{"compound": "TlInF₃", "space_group": "No. 139", "system": "(100)-oriented surface, 8.6 Å film", "method": "PET-OMAD-S (machine-learned potential)", "surface energy γ [J m-2]": 0.3}
{"compound": "Pt₃Cu₄", "space_group": "No. 139", "system": "(100)-oriented surface, 5.5 Å film", "method": "r²SCAN", "surface energy γ [J m-2]": 1.9}
{"compound": "Zr₃TaSi₂", "space_group": "No. 42", "system": "(110)-oriented surface, 11.3 Å film", "method": "rMS-RPBEl", "remark": "doubtful: it includes the strain energy of another functional's geometry", "surface energy γ [J m-2]": 2.2}
{"compound": "Hf2NbC3", "space_group": "P-3m1", "system": "(10-10) surface, 11.1 Å film", "method": "GGA-PBEsol", "surface energy γ [J m-2]": 3.8}
{"compound": "NiAuSn₄", "space_group": "No. 14", "system": "(001)-oriented surface, 13.2 Å film", "method": "HSE", "remark": "doubtful: it includes the strain energy of another functional's geometry", "surface energy γ [J m-2]": 0.4}
{"compound": "La₅SnTe₄", "space_group": "No. 87", "system": "(100)-oriented surface, 10.2 Å film", "method": "DFT-LDA", "remark": "doubtful: it includes the strain energy of another functional's geometry", "surface energy γ [J m-2]": 0.8}
{"compound": "Ni₅Ge", "space_group": "No. 67", "system": "(110)-oriented surface, 8.1 Å film", "method": "MACE-MPA-0 (machine-learned potential)", "surface energy γ [J m-2]": 2.0}
{"compound": "HfZrAg", "space_group": "No. 107", "system": "(110)-oriented surface, 11.3 Å film", "method": "GGA-PBEsol", "surface energy γ [J m-2]": 2.0}
{"compound": "Hf4Fe", "space_group": "I4/m", "system": "(100) surface, 7.7 Å film", "method": "r²SCAN", "surface energy γ [J m-2]": 2.1}
{"compound": "NiAgIn2", "space_group": "Imm2", "system": "(010) surface, 4.3 Å film", "method": "HSE", "remark": "doubtful: it includes the strain energy of another functional's geometry", "surface energy γ [J m-2]": 0.9}
{"compound": "VSnS₄", "space_group": "No. 14", "system": "(001)-oriented surface, 12.4 Å film", "method": "PET-OMat-S (machine-learned potential)", "surface energy γ [J m-2]": 0.1}
{"compound": "dihafnium sulfide (Hf₂S)", "space_group": "No. 164", "system": "(112̄0)-oriented surface, 6.8 Å film", "method": "GGA-PBEsol", "surface energy γ [J m-2]": 1.9}
{"compound": "TiPd₄Al₃", "space_group": "No. 166", "system": "(112̄0)-oriented surface, 4.3 Å film", "method": "MACE-MPA-0 (machine-learned potential)", "surface energy γ [J m-2]": 1.3}
{"compound": "Pt₂PdGe₄", "space_group": "No. 166", "system": "(101̄1)-oriented surface, 10.2 Å film", "method": "GGA-PBEsol", "surface energy γ [J m-2]": 0.9}
{"compound": "Ba₄PI₅", "space_group": "No. 12", "system": "(010)-oriented surface, 9.7 Å film", "method": "r²SCAN", "surface energy γ [J m-2]": 0.3}
{"compound": "Ti₄CrPd₃", "space_group": "No. 123", "system": "(110)-oriented surface, 4.1 Å film", "method": "r²SCAN", "remark": "doubtful", "surface energy γ [J m-2]": 1.8}
{"compound": "Mg2ZnO3", "space_group": "Cmmm", "system": "(010) surface, 6.4 Å film", "method": "GGA-PBEsol", "surface energy γ [J m-2]": 0.9}
{"compound": "BeCu₂Br₄", "space_group": "No. 121", "system": "(100)-oriented surface, 5.6 Å film", "method": "HSE", "surface energy γ [J m-2]": 0.1}
{"compound": "Sc₆RhAs₂", "space_group": "No. 189", "system": "(101̄0)-oriented surface, 12.7 Å film", "method": "HSE", "remark": "doubtful: it includes the strain energy of another functional's geometry", "surface energy γ [J m-2]": 0.8}
{"compound": "Mo₃CrC₄", "space_group": "No. 44", "system": "(100)-oriented surface, 5.7 Å film", "method": "GGA-PBEsol", "surface energy γ [J m-2]": 3.7}
{"compound": "Ti6CN3", "space_group": "P21/m", "system": "(100) surface, 8.0 Å film", "method": "r2SCAN+rVV10", "remark": "doubtful: it includes the strain energy of another functional's geometry", "surface energy γ [J m-2]": 2.9}
{"compound": "In₃AsS₃", "space_group": "No. 8", "system": "(010)-oriented surface, 10.1 Å film", "method": "r²SCAN", "surface energy γ [J m-2]": 0.4}
{"compound": "CaLaPd₂As₂", "space_group": "No. 164", "system": "(112̄0)-oriented surface, 8.6 Å film", "method": "HSE", "remark": "doubtful: it includes the strain energy of another functional's geometry", "surface energy γ [J m-2]": 1.2}
{"compound": "CoNiCu₂", "space_group": "No. 160", "system": "(112̄0)-oriented surface, 5.0 Å film", "method": "HSE", "remark": "doubtful: it includes the strain energy of another functional's geometry", "surface energy γ [J m-2]": 1.6}
{"compound": "TlCuBiCl6", "space_group": "C2", "system": "(100) surface, 3.5 Å film", "method": "r²SCAN", "surface energy γ [J m-2]": 0.2}
{"compound": "Ti₄TaRu", "space_group": "No. 12", "system": "(110)-oriented surface, 11.6 Å film", "method": "r²SCAN", "surface energy γ [J m-2]": 2.3}
{"compound": "Sc6RuGa2", "space_group": "P-62m", "system": "(10-10) surface, 13.2 Å film", "method": "HSE12", "remark": "doubtful: it includes the strain energy of another functional's geometry", "surface energy γ [J m-2]": 1.4}
{"compound": "ScGe3", "space_group": "Cmcm", "system": "(001) surface, 7.6 Å film", "method": "r2SCAN+SOC", "remark": "doubtful: it includes the strain energy of another functional's geometry", "surface energy γ [J m-2]": 1.0}
{"compound": "Rb4IrO4", "space_group": "C2/m", "system": "(010) surface, 6.5 Å film", "method": "MACE-MPA-0+D3(BJ) (machine-learned potential)", "surface energy γ [J m-2]": 0.5}
{"compound": "Ba₂PtNi", "space_group": "No. 160", "system": "(112̄0)-oriented surface, 4.3 Å film", "method": "optPBE-vdW", "remark": "doubtful: it includes the strain energy of another functional's geometry", "surface energy γ [J m-2]": 0.7}
{"compound": "HfIrGe", "space_group": "Pnma", "system": "(100) surface, 12.9 Å film", "method": "HSE", "remark": "doubtful: it includes the strain energy of another functional's geometry", "surface energy γ [J m-2]": 2.1}
{"compound": "Ag₃Cu", "space_group": "No. 129", "system": "(101)-oriented surface, 8.4 Å film", "method": "r²SCAN", "surface energy γ [J m-2]": 1.2}